First-principles data

DFT-r2SCAN gives SnBi2Te2 in I4/mmm, tetragonal a total solar absorptance of a smooth, flat surface of 19 %, a LSPR quality factor −ε′/ε″ (λ = 350 nm) of 2.67, a power reflection coefficient at 350 nm of 81 %, a visible light transmittance of a film 10 nm thick of 20 %, a reflectivity difference ΔR between polarisations at λ = 350 nm of 4 points and a plasma frequency anisotropy ωp,mid/ωp,max along the principal axes of 0.98.
DFT-r2SCAN predicts that MnP-type palladium monosilicide in Pnma, orthorhombic has a total solar absorptance of a smooth, flat surface of 45 %, a LSPR quality factor −ε′/ε″ (λ = 633 nm) of 0.00, a power reflection coefficient at 633 nm of 47 %, a visible light transmittance of a film 10 nm thick of 25 %, a reflectivity difference ΔR between polarisations at λ = 633 nm of 8 points and an average interband ε2 from 800 to 2500 nm of 17.6.